Q: What does MACE-MPA-0 (machine-learned potential) give for Ga5P2As2Sb in Cm (-4.5% (001) biaxial strain)?
A: The energy relative to the unstrained structure is 34.61 meV atom⁻¹ and the direction-averaged in-plane stress σ_ip (positive for tension) is -5.359 GPa.